We ran LDA on WMoTe₄ [Pm] and found that its density of electronic states g(E) within roughly 0.4 eV on either side of the Fermi level is 0.341 states/eV per atom.
We ran PBE+U on a (110)-oriented Cs₂NiO₂ surface [I4/mmm] (12.3 Å thick film) and found that its valence band maximum below the vacuum level is 3.6 eV.
We ran PBE on a (101̄0)-oriented Sr₂MgH₆ surface [P3̄m1] (4.7 Å thick film) and found that its conduction band minimum below the vacuum level is 1.3 eV.
We ran PBEsol on a (101̄0)-oriented PdNi surface [R3̄m] (3.8 Å thick film) and found that its magnetic moment per atom is 0.6 Bohr magnetons per atom.
When Co₃NiSi₈ [Pm3̄m] is calculated with LDA (VWN), the density of electronic states g(E) within roughly 0.4 eV on either side of the Fermi level is 0.279 states/eV per atom.
We ran LAK on the neutral point defect V_N (next to 4 Sn) in GeSn₅N₈ [F4̄3m] (28 atoms per supercell, pure elements as reference) (remark: doubtful: it includes the strain energy of another functional's geometry) and found that its formation energy E_f is 2.2 eV.
When CsRbAl₂As₂O₇ [Imm2] is calculated with PBEsol (remark: doubtful), the directional harmonic mean hole mass ⟨1/mh*⟩⁻¹ is 2.913 m_0.
When a sheet of In2SeS [P-3m1] (1 layer) is calculated with HSE06, the calculated Eg is 2.6 eV.
We ran MACE-MPA-0 (machine-learned potential) on the point defect Bi_Te (site 1 of 3) in WMoSTe₃ [P3̄m1] (on 1 of 18 sublattice sites) (remark: doubtful: it includes the strain energy of another functional's geometry) and found that its energy of substitution is 1.1 eV.
We ran HSE06+D3(BJ) on a (110)-oriented zinc blende CuI surface (10.6 Å thick film) and found that its valence band maximum below the vacuum level is 5.6 eV. As measured, CuI (F-43m) has an ionisation energy of 5.2 eV.
When Ge₃Si [P4̄m2] is calculated with r2SCAN (remark: doubtful: it includes the strain energy of another functional's geometry), the ΔHf is 0.0 eV/atom.
We ran PET-MAD-S 1.6 (machine-learned potential) on PbSiGe₂ [R3m] and found that its average volume per atom is 26 A^3/atom.
When the neutral point defect Hᵢ in InAl₂As₃ [P3m1] (54 atoms per supercell, pure elements as reference) is calculated with PBEsol (remark: doubtful), the formation energy E_f is 1.2 eV.
When CuAu-ordered InGaP₂ [P4̄m2] is calculated with PBE+D4, the Hill shear modulus is 40.04 GPa, the isotropic Young's modulus in the Voigt–Reuss–Hill (VRH) scheme is 101.8 GPa, the formation energy referenced to the F4̄3m phases of InP and GaP is 28.12 meV atom⁻¹, the Poisson's ratio (Hill) is 0.272, the polycrystalline longitudinal sound velocity is 5.321 km s⁻¹ and the vt (polycrystal) is 2.979 km s⁻¹.
We ran PBEsol on In3GaSb2P2 [Amm2] and found that its polycrystalline longitudinal sound velocity is 4.126 km s⁻¹, its vt (polycrystal) is 2.241 km s⁻¹ and its Debye temperature ΘD from the average sound velocity is 244.2 K.
We ran PBEsol on the (0001) surface of LuAl3 [P63/mmc] (9.2 Å film) and found that its mean nearest-neighbour distance is 2.827 Å, its slab thickness between the outermost nuclei is 7.033 Å and its shortest interatomic distance is 2.724 Å.